Simulation summary

When Ni2N [Pbcn] is calculated with DFT-HSE06, the minimum optical phonon frequency ω_min at the Γ point (imaginary modes negative) is -124.1 cm-1.
We ran MACE-MPA-0 (machine-learned potential) on Au7Cu2 [C2/m] and found that its minimum optical phonon frequency ω_min at the Γ point (imaginary modes negative) is 43.94 cm-1.